Computed values

1. Ti54Si36O10 in amorphous form, liquid-quenched: PBEsol (remark: a learned potential made the glass) typical distance from O to the nearest O 2.63 Å, typical distance from O to the nearest Si 3.02 Å, typical distance from O to the nearest Ti 1.95 Å, typical distance from Si to the nearest Si 2.44 Å, typical distance from Si to the nearest Ti 2.50 Å, typical distance from Ti to the nearest Ti 2.78 Å
2. amorphous indium zinc oxide with an atomic In:Zn ratio of 1:2, O atom (bonded to 2 In and 2 Zn at 1.96 to 2.23 Å), undefected host, quenched structure no. 4: r2SCAN with semicore states (remark: such values missed their lab check; a learned potential made the glass) quadrupole coupling C_Q of ¹⁷O -2.37 MHz
3. gaseous Sn(GeH3)Cl3, name: trichloro(germyl)tin: binary-encounter-Bethe (BEB) theory on G0W0 levels//ωB97X-D3(BJ) (remark: not checked against measurements) total electron-impact ionization cross section at 12 eV 0.237 Å², total electron-impact ionization cross section at 15 eV 2.87 Å², total electron-impact ionization cross section at 20 eV 7.72 Å², total electron-impact ionization cross section at 30 eV 13.9 Å², total electron-impact ionization cross section at 50 eV 18.1 Å², total electron-impact ionization cross section at 70 eV 18.5 Å²
4. cleavage of adsorbed SiHI3 into adsorbed SiI3 and one H adatom on the Si-terminated (021) face of TiSi2 in the C49 structure (lattice constants ordered a < c < b): harmonic transition-state theory on r2SCAN+rVV10//rev-vdW-DF2 (remark: the same calculation in rev-vdW-DF2 missed its lab check on barriers; the surface itself rearranges; an adsorbate has partly split) log10 of the backward rate constant in s⁻¹ (300 °C, per site at unit coverages) 0.1